DFT results

| Crystal | Symmetry | System | Functional | Remark | Result | observed |
|---|---|---|---|---|---|---|
| Cs$_{2}$NaScH$_{6}$ | - | thin film exposing the (110) face, about 9 Å thick, with fluorine in place of the outermost hydrogen | HSEsol | - | theoretical E$_{g}$ 4.08 eV | - |
| ZnHfN2 | I-42d | (110) surface, 8.3 Å film | DFT-PBEsol | - | theoretical E$_{g}$ 1.24 eV | - |
| ScPd$_{2}$Pb | Fm$\bar{3}$m | - | DFT-r2SCAN | - | formation energy per atom -0.70 eV per atom | - |
| H$_{3}$OBr | - | neutral vacancy on the oxygen sublattice ($\mathrm{V_{O}}$) in a sheet, supercell size: 35 atoms, reference: pure elements | DFT-r2SCAN | - | defect formation enthalpy ΔH$_{f}$ 4.66 eV | - |
| Ni$_{3}$Cu | C2/m | cadmium dopant on a copper site ($\mathrm{Cd_{Cu}}$), sublattice concentration 1/9 | DFT-r2SCAN | - | energy of substitution 0.71 eV | - |
| GeTe2 | I-42d | (110) surface, 20.5 Å film | DFT-HSE06 | - | electron affinity 4.66 eV | - |
| BaSrGeSe$_{4}$ | P2$_{1}$/m | - | HSEsol | - | theoretical width of the largest electronic gap close to E$_{F}$ 2.426 eV; theoretical highest occupied to lowest unoccupied eigenvalue gap 2.426 eV | - |
| L12 Mg$_{3}$In | Pm$\bar{3}$m | - | DFT-HSE06 | - | theoretical E$_{g}$ 0.00 eV | band gap 0 eV (AuCu3 type, a metal, no gap) |
| YAgSe$_{2}$(11$\bar{2}$0) surface | P$\bar{3}$m1 | d$_{slab}$ = 4.0 Å | HISS | - | theoretical minimum direct energy gap 2.717 eV | - |
| InAlPSb | R3m | (11-20) surface, 4.2 Å film | r2SCAN+rVV10 | - | electron affinity 3.65 eV | - |
| Sr2CaLaTe4 | P2/m | - | PET-OMAD-S (machine-learned potential) | - | Hill-averaged shear modulus G$_{H}$ 20.75 GPa; Young's modulus E in the Hill approximation 52.75 GPa; highest Γ-point phonon frequency of the simulation cell 170.8 1/cm; Poisson's ratio (Hill) 0.271; longitudinal sound speed in the polycrystalline material 3.526 km s⁻¹; transverse sound velocity v$_{t}$ of the polycrystalline aggregate 1.977 km s⁻¹ | - |
| SrAg$_{3}$Ga$_{2}$(110) surface | C2/m | d$_{slab}$ = 8.2 Å | DFT-PBEsol | - | DOS near E$_{F}$ (about ±0.2 eV) 0.529 states/eV per atom | - |
| TlCuHfS$_{3}$ | Cmcm | phosphorus dopant on a sulfur site ($\mathrm{P_{S}}$) (3-fold site), sublattice concentration 1/18 | DFT (LDA) | doubtful: it includes the strain energy of another functional's geometry | energy of substitution 2.38 eV | - |
| Y$_{5}$Ge$_{3}$ | Fmmm | arsenic dopant on a germanium site ($\mathrm{As_{Ge}}$) (9-fold site), sublattice concentration 1/12 | DFT-r2SCAN | - | cell length a 11.03 Å; unit-cell edge length b 10.99 Å; cell length c 13.28 Å; average bond length at the dopant site (9 nearest neighbors) 3.024 Å; ΔV$_{atom}$/V$_{atom}$ -0.159 % | - |
| CrNi$_{2}$ | I4/mmm | - | r2SCAN+rVV10 | - | DOS near E$_{F}$ (about ±0.4 eV) 1.086 states/eV per atom | - |
| stannite Cu$_{2}$HgGeS$_{4}$ | - | - | DFT-PBEsol | - | formation energy per atom -0.35 eV per atom | - |
| ScV2B6 | P6/mmm | Nb substituting for V, 1 in 12 | DFT-r2SCAN | - | cell length a 5.250 Å; cell length c 3.202 Å; average bond length at the dopant site (12 nearest neighbors) 2.398 Å; ΔV$_{atom}$/V$_{atom}$ 1.062 % | - |
| HfH2Se2 | C2/m | - | mBEEF | doubtful: it includes the strain energy of another functional's geometry | formation energy per atom -0.85 eV per atom | - |
| Si4GeSn3 | Pmm2 | - | DFT-r2SCAN | - | cell length a 4.170 Å; unit-cell edge length b 8.248 Å; cell length c 5.931 Å | - |
| CuV$_{2}$F$_{12}$ | P$\bar{1}$ | ultrathin sheet, 1-layer slab | HSE06+D3(BJ) | - | maximum local spin moment 0.849 μ_B | - |
| Rh$_{2}$O$_{3}$(100) surface | Pbcn | d$_{slab}$ = 14.5 Å | CHGNet 0.3.0 (machine-learned potential) | - | surface energy γ 0.63 J/m² | - |
| Ni$_{2}$Al$_{5}$(001) surface | C2/c | d$_{slab}$ = 16.5 Å | DFT-HSE06 | - | workfunction 4.43 eV | - |
| AgAuPdSn(110) surface | F$\bar{4}$3m | d$_{slab}$ = 18.4 Å | BEEF-vdW | - | DOS near E$_{F}$ (about ±0.2 eV) 0.365 states/eV per atom | - |
| CaPd4Ga6 | P-6m2 | Al substituting for Ga (11-fold site), 16.7% Al | LDA (VWN) | - | DOS near E$_{F}$ (about ±0.4 eV) 0.362 states/eV per atom | - |
| Rh$_{3}$Pt$_{7}$ | - | thin film exposing the (100) face, film thickness ~14 Å, {110}-oriented with respect to the parent cubic axes, Au in place of the outermost Pt | DFT-r2SCAN | - | workfunction 4.87 eV | - |
| FeAg$_{2}$CuO$_{4}$ | P2/m | neutral silver-on-copper antisite ($\mathrm{Ag_{Cu}}$), supercell size: 32 atoms, reference: pure elements | DFT-PBEsol | - | defect formation enthalpy ΔH$_{f}$ 1.66 eV | - |
| Ba$_{6}$Mg$_{2}$In(100) surface | Fmmm | d$_{slab}$ = 9.1 Å | r2SCAN+SOC | - | DOS near E$_{F}$ (about ±0.2 eV) 0.991 states/eV per atom | - |
| Mg$_{2}$ZnBN$_{3}$ | P6$_{3}$/mmc | arsenic dopant on a nitrogen site ($\mathrm{As_{N}}$) (5-fold site), doped with 4.17% arsenic | DFT-r2SCAN | - | cell length a 3.486 Å; cell length c 16.72 Å; average bond length at the dopant site (5 nearest neighbors) 2.344 Å; ΔV$_{atom}$/V$_{atom}$ 3.948 % | - |
| Ba2Zn2Al | C2/m | - | DFT-PBEsol | without LO-TO splitting | highest-frequency Γ mode without LO–TO splitting 233 1/cm | - |
| TaW$_{2}$Mo(110) surface | F$\bar{4}$3m | d$_{slab}$ = 4.5 Å | EAM (force field) | - | surface energy γ 2.33 J/m² | - |
| BaTeI | C2/m | sulfur dopant on an iodine site ($\mathrm{S_{I}}$), sublattice concentration 1/10 | DFT-HSE06 | - | theoretical highest occupied to lowest unoccupied eigenvalue gap 0.000 eV | - |
| Sr2YCu3O6 | P4/mmm | (101) surface, 7.1 Å film | DFT-HSE06 | doubtful: it includes the strain energy of another functional's geometry | surface energy γ 0.84 J/m² | - |